| Crystal | Space group | System | Method | Remark | Surface energy [J/m2] |
|---|---|---|---|---|---|
| t-Te | - | (0001) face, 6.0 Å film | r²SCAN+rVV10 | doubtful: it includes the strain energy of another functional's geometry | 0.35 |
| InGa4As5 | Imm2 | (100) surface, 8.3 Å film | LDA | - | 0.75 |